PBE0-D3(BJ) run on gaseous Cu(hfac)2, hfac: hexafluoroacetylacetonate finished: dipole moment = 0.01 D, HOMO energy = -8.12 eV, computed HOMO-LUMO gap = 4.75 eV, zero-point energy = 356.3 kJ/mol, standard entropy at 298 K = 714 J/(mol K)
ωB97M-V without VV10//ωB97X-D3(BJ) run on gaseous InMe(OH2), name: aqua(methyl)indium finished: dipole moment = 2.71 D